DFT results

* rhombohedral ordered Ga₀.₇₅In₀.₂₅N in R3m: DFT-r2SCAN mean atomic volume 12.4 Å³ per atom